ScCd2 (space group P6/mmm)
functional: r²SCAN
basal-plane resistivity scaling figure of merit (ρ0λ): 13.67 10⁻¹⁶ Ω m²
ρλ along the c-axis: 7.076 10⁻¹⁶ Ω m²

HfTiNbSn (space group P4mm)
functional: r²SCAN
basal-plane resistivity scaling figure of merit (ρ0λ): 14.03 10⁻¹⁶ Ω m²
ρλ along the c-axis: 15.07 10⁻¹⁶ Ω m²

ordered AuIn0.5Al1.5 (space group P-4m2)
functional: GGA-PBEsol
basal-plane resistivity scaling figure of merit (ρ0λ): 10.77 10⁻¹⁶ Ω m²
ρλ along the c-axis: 11.24 10⁻¹⁶ Ω m²
Poisson's ratio νH in the Hill approximation: 0.371
vL (polycrystal): 4.132 km/s
aggregate shear-wave velocity VS: 1.872 km/s
Debye temperature from elastic wave velocities: 234.3 K

CaScP (space group P4/nmm)
functional: GGA-PBEsol
basal-plane resistivity scaling figure of merit (ρ0λ): 18.81 10⁻¹⁶ Ω m²
ρλ along the c-axis: 27.04 10⁻¹⁶ Ω m²
Poisson's ratio νH in the Hill approximation: 0.221
vL (polycrystal): 6.327 km/s
aggregate shear-wave velocity VS: 3.788 km/s
Debye temperature from elastic wave velocities: 450.0 K

TaPtZn2 (space group P4mm)
functional: r²SCAN
basal-plane resistivity scaling figure of merit (ρ0λ): 18.50 10⁻¹⁶ Ω m²
ρλ along the c-axis: 14.82 10⁻¹⁶ Ω m²

MgSc2Cu (space group P4/mmm)
functional: r²SCAN
basal-plane resistivity scaling figure of merit (ρ0λ): 15.33 10⁻¹⁶ Ω m²
ρλ along the c-axis: 13.97 10⁻¹⁶ Ω m²

ordered Hf0.5Ti0.5Ag (space group P4mm)
functional: r²SCAN
basal-plane resistivity scaling figure of merit (ρ0λ): 11.95 10⁻¹⁶ Ω m²
ρλ along the c-axis: 20.07 10⁻¹⁶ Ω m²

Hf3Zr (space group P-6m2)
functional: r²SCAN
basal-plane resistivity scaling figure of merit (ρ0λ): 14.94 10⁻¹⁶ Ω m²
ρλ along the c-axis: 16.55 10⁻¹⁶ Ω m²

Mo3Ru2Cu (space group P4/mmm)
functional: GGA-PBEsol
basal-plane resistivity scaling figure of merit (ρ0λ): 4.303 10⁻¹⁶ Ω m²
ρλ along the c-axis: 13.24 10⁻¹⁶ Ω m²
Poisson's ratio νH in the Hill approximation: 0.312
vL (polycrystal): 6.193 km/s
aggregate shear-wave velocity VS: 3.235 km/s
Debye temperature from elastic wave velocities: 446.4 K

WCo (space group P4/mmm)
functional: GGA-PBEsol
basal-plane resistivity scaling figure of merit (ρ0λ): 7.185 10⁻¹⁶ Ω m²
ρλ along the c-axis: 8.878 10⁻¹⁶ Ω m²

TiTaHfRu3 (space group P3m1)
functional: GGA-PBEsol
basal-plane resistivity scaling figure of merit (ρ0λ): 13.85 10⁻¹⁶ Ω m²
ρλ along the c-axis: 12.13 10⁻¹⁶ Ω m²
Poisson's ratio νH in the Hill approximation: 0.324
vL (polycrystal): 5.354 km/s
aggregate shear-wave velocity VS: 2.731 km/s
Debye temperature from elastic wave velocities: 366.4 K

Pt2CdCu (space group P4mm), with the lattice vectors of Pt2AuCu
functional: GGA-PBEsol
basal-plane resistivity scaling figure of merit (ρ0λ): 7.295 10⁻¹⁶ Ω m²
ρλ along the c-axis: 12.05 10⁻¹⁶ Ω m²

Pt3Au (space group P-6m2)
functional: r²SCAN
basal-plane resistivity scaling figure of merit (ρ0λ): 4.891 10⁻¹⁶ Ω m²
ρλ along the c-axis: 13.41 10⁻¹⁶ Ω m²

InAl2 (space group R-3m)
functional: GGA-PBEsol
basal-plane resistivity scaling figure of merit (ρ0λ): 12.04 10⁻¹⁶ Ω m²
ρλ along the c-axis: 6.653 10⁻¹⁶ Ω m²
Poisson's ratio νH in the Hill approximation: 0.404
vL (polycrystal): 3.947 km/s
aggregate shear-wave velocity VS: 1.582 km/s
Debye temperature from elastic wave velocities: 188.6 K

LaPdZn2Si (space group I4mm)
functional: GGA-PBEsol
basal-plane resistivity scaling figure of merit (ρ0λ): 12.19 10⁻¹⁶ Ω m²
ρλ along the c-axis: 14.09 10⁻¹⁶ Ω m²
Poisson's ratio νH in the Hill approximation: 0.321
vL (polycrystal): 4.596 km/s
aggregate shear-wave velocity VS: 2.358 km/s
Debye temperature from elastic wave velocities: 297.5 K

Sc2SbSe (space group P4/mmm)
functional: r²SCAN
basal-plane resistivity scaling figure of merit (ρ0λ): 17.18 10⁻¹⁶ Ω m²
ρλ along the c-axis: 16.55 10⁻¹⁶ Ω m²

PtAu (space group P63/mmc)
functional: GGA-PBEsol
basal-plane resistivity scaling figure of merit (ρ0λ): 7.323 10⁻¹⁶ Ω m²
ρλ along the c-axis: 12.42 10⁻¹⁶ Ω m²
ΔE relative to the CuPt-type structure: 16.83 meV/atom

AuRhIn2 (space group P4/mmm)
functional: GGA-PBEsol
basal-plane resistivity scaling figure of merit (ρ0λ): 9.375 10⁻¹⁶ Ω m²
ρλ along the c-axis: 11.47 10⁻¹⁶ Ω m²

Sc2Te (space group P63/mmc)
functional: GGA-PBEsol
basal-plane resistivity scaling figure of merit (ρ0λ): 13.79 10⁻¹⁶ Ω m²
ρλ along the c-axis: 13.65 10⁻¹⁶ Ω m²
Poisson's ratio νH in the Hill approximation: 0.273
vL (polycrystal): 4.648 km/s
aggregate shear-wave velocity VS: 2.598 km/s
Debye temperature from elastic wave velocities: 294.1 K

YNiSi2 (space group R-3m)
functional: r²SCAN+rVV10
basal-plane resistivity scaling figure of merit (ρ0λ): 15.01 10⁻¹⁶ Ω m²
ρλ along the c-axis: 17.27 10⁻¹⁶ Ω m²

Zr3C2N (space group I4/mmm)
functional: GGA-PBEsol
basal-plane resistivity scaling figure of merit (ρ0λ): 13.80 10⁻¹⁶ Ω m²
ρλ along the c-axis: 13.95 10⁻¹⁶ Ω m²
Poisson's ratio νH in the Hill approximation: 0.204
vL (polycrystal): 8.424 km/s
aggregate shear-wave velocity VS: 5.135 km/s
Debye temperature from elastic wave velocities: 729.0 K

VNiGa (space group I4mm), with the lattice vectors of VRuGa
functional: GGA-PBEsol
basal-plane resistivity scaling figure of merit (ρ0λ): 8.709 10⁻¹⁶ Ω m²
ρλ along the c-axis: 10.43 10⁻¹⁶ Ω m²

AgO (space group P42/mmc)
functional: GGA-PBEsol
basal-plane resistivity scaling figure of merit (ρ0λ): 20.93 10⁻¹⁶ Ω m²
ρλ along the c-axis: 12.28 10⁻¹⁶ Ω m²

Au3Zn (space group P4/mmm)
functional: r²SCAN
basal-plane resistivity scaling figure of merit (ρ0λ): 8.819 10⁻¹⁶ Ω m²
ρλ along the c-axis: 9.595 10⁻¹⁶ Ω m²

KPd2P2 (space group I4/mmm)
functional: GGA-PBEsol
basal-plane resistivity scaling figure of merit (ρ0λ): 8.907 10⁻¹⁶ Ω m²
ρλ along the c-axis: 166.2 10⁻¹⁶ Ω m²
Poisson's ratio νH in the Hill approximation: 0.227
vL (polycrystal): 3.551 km/s
aggregate shear-wave velocity VS: 2.109 km/s
Debye temperature from elastic wave velocities: 253.6 K

Ti4IrAu (space group P4/mmm)
functional: GGA-PBEsol
basal-plane resistivity scaling figure of merit (ρ0λ): 13.71 10⁻¹⁶ Ω m²
ρλ along the c-axis: 25.97 10⁻¹⁶ Ω m²
Poisson's ratio νH in the Hill approximation: 0.310
vL (polycrystal): 5.106 km/s
aggregate shear-wave velocity VS: 2.681 km/s
Debye temperature from elastic wave velocities: 355.9 K

BaLiSn (space group P63/mmc)
functional: GGA-PBEsol
basal-plane resistivity scaling figure of merit (ρ0λ): 25.08 10⁻¹⁶ Ω m²
ρλ along the c-axis: 10.90 10⁻¹⁶ Ω m²
Poisson's ratio νH in the Hill approximation: 0.310
vL (polycrystal): 2.780 km/s
aggregate shear-wave velocity VS: 1.459 km/s
Debye temperature from elastic wave velocities: 155.0 K

LaPt2Sn (space group R-3m)
functional: GGA-PBEsol
basal-plane resistivity scaling figure of merit (ρ0λ): 10.27 10⁻¹⁶ Ω m²
ρλ along the c-axis: 20.62 10⁻¹⁶ Ω m²
Poisson's ratio νH in the Hill approximation: 0.358
vL (polycrystal): 3.454 km/s
aggregate shear-wave velocity VS: 1.625 km/s
Debye temperature from elastic wave velocities: 194.3 K

Nb (space group Im-3m), +2% biaxial strain in the (001) plane
functional: SG4
basal-plane resistivity scaling figure of merit (ρ0λ): 4.016 10⁻¹⁶ Ω m²
ρλ along the c-axis: 3.751 10⁻¹⁶ Ω m²
strain energy: 9.288 meV/atom
mean in-plane stress σ∥ (positive = tensile): 3.910 GPa

HfTiMoNi (space group P4mm)
functional: GGA-PBEsol
basal-plane resistivity scaling figure of merit (ρ0λ): 8.482 10⁻¹⁶ Ω m²
ρλ along the c-axis: 15.35 10⁻¹⁶ Ω m²
Poisson's ratio νH in the Hill approximation: 0.347
vL (polycrystal): 4.906 km/s
aggregate shear-wave velocity VS: 2.375 km/s
Debye temperature from elastic wave velocities: 319.1 K

YInCu (space group I4mm)
functional: r²SCAN
basal-plane resistivity scaling figure of merit (ρ0λ): 12.60 10⁻¹⁶ Ω m²
ρλ along the c-axis: 14.47 10⁻¹⁶ Ω m²

TaTiSi2P2 (space group P4mm)
functional: GGA-PBEsol
basal-plane resistivity scaling figure of merit (ρ0λ): 15.63 10⁻¹⁶ Ω m²
ρλ along the c-axis: 53.75 10⁻¹⁶ Ω m²
Poisson's ratio νH in the Hill approximation: 0.276
vL (polycrystal): 6.589 km/s
aggregate shear-wave velocity VS: 3.665 km/s
Debye temperature from elastic wave velocities: 497.7 K